DFT results

- InLa2Si2 [P4/mbm], Ge_Si defect, 1 in 12: PBEsol substitution energy -0.20 eV